DFT results

At the r2SCAN+rVV10 level, K₆MgS₄ (space group P6₃mc) shows a computed band gap of 2.70 eV. At the r²SCAN level, GdCoC (space group P4₂/mmc) shows an avg. Bader charge (Gd) of 1.68 e, an avg. Bader charge (Co) of -0.05 e and an avg. Bader charge (C) of -1.63 e. At the r²SCAN level, Ca₂MoN₃ (space group P1̄) shows a V/N of 15.1 Å³ per atom. At the r²SCAN level, Mn₂Co₅Ga₃ (space group R3̄m) shows a ΔEf of -0.22 eV atom⁻¹. At the r²SCAN level, Ca₂PdSnO₆ (space group P2₁/c) shows a bulk elastic modulus of 168 GPa. According to r2SCAN shifted to the HSE06 gap + spin-orbit coupling, Li₂AcAlO₄ (space group I4̄2m) has a refractive index n (λ → ∞) of 1.80, an electronic part of the relative permittivity (εel) of 3.25, an index of refraction at 589 nm of 1.83, a long-wavelength birefringence of 0.032, a birefringence at 589 nm of 0.034 and an Abbe number of 52. At the r²SCAN level, MgAu₈Sn₂ (space group Immm) shows a dNN(Au–Au) of 2.84 Å, a Mg–Au nearest-neighbor distance of 2.86 Å and an Au–Sn nearest-neighbor distance of 2.88 Å. According to r²SCAN, Sr₂ZnAl₄Si₃ (space group P4̄m2) has an imaginary part of the interband dielectric function at 3 eV of 18 and an imaginary part of the interband dielectric function at 5 eV of 6.0. At the r2SCAN+rVV10 level, Li₄ZnBr₆ (space group Cc) shows an electron occupation of the 3d subshell per zinc atom of 10, an occupied Zn 3d band centre relative to the VBM of -5.29 eV, an electron occupation of the 4p subshell per bromine atom of 5.7 and an occupied Br 4p band centre relative to the VBM of -1.29 eV. At the r²SCAN level, CaAu₂Ga₆ (space group P4/mmm) shows a maximum ρλ over the transport axes of 21.3 ×10⁻¹⁶ Ω m². At the r²SCAN level, VCo₈ (space group I4/mmm) shows an imaginary part of the interband dielectric function at 0.5 eV of 77, an imaginary part of the interband dielectric function at 0.75 eV of 64, an imaginary part of the interband dielectric function at 1 eV of 51, an imaginary part of the interband dielectric function at 1.25 eV of 45, an imaginary part of the interband dielectric function at 1.5 eV of 39 and an imaginary part of the interband dielectric function at 2 eV of 25. At the r2SCAN+rVV10 shifted to the HSE06 gap level, C₆H₆NO₆PZn (space group P2₁/m) shows a refractive index for 589 nm light polarised parallel to the b-axis of 1.54, a RI at 589 nm (vibration direction 13° from a) of 1.80 and a 589 nm refractive index for polarization 12° off the c-axis of 1.85.